r²SCAN+rVV10 gives substitutional B on the P site in cubic indium phosphide in F-43m (remark: this charge state isn't settled) a nearest-neighbour distance d_NN of B (neighbour: In), charge 0 of 2.28 angstrom and an off-centre displacement of the B atom at charge 0 of 0.02 angstrom.